1. Ir2LaSi2N (I4/mmm): r²SCAN hyperbolic window width 0.05 eV, average interband dielectric loss factor ε″ over the 800–2500 nm band 3.1
2. SrAu8Bi3 (P3m1): r²SCAN hyperbolic window width 0.00 eV, average interband dielectric loss factor ε″ over the 800–2500 nm band 45
3. Ga3ZnAu4Ca2 (P-4m2): r²SCAN hyperbolic window width 0.00 eV, average interband dielectric loss factor ε″ over the 800–2500 nm band 39
4. Zr2HfSe4 (C2/m): r²SCAN hyperbolic window width 0.06 eV, average interband dielectric loss factor ε″ over the 800–2500 nm band 21
5. Zn4Cu2Sr3 (P-6m2): r²SCAN hyperbolic window width 0.00 eV, average interband dielectric loss factor ε″ over the 800–2500 nm band 22
6. AlInMg2 (Pmmm): r²SCAN hyperbolic window width 0.00 eV, average interband dielectric loss factor ε″ over the 800–2500 nm band 24
7. Ag2RhMg3 (P-3m1): r²SCAN hyperbolic window width 0.00 eV, average interband dielectric loss factor ε″ over the 800–2500 nm band 42
8. Sn7Cu2La3 (Cmmm): r²SCAN hyperbolic window width 0.00 eV, average interband dielectric loss factor ε″ over the 800–2500 nm band 52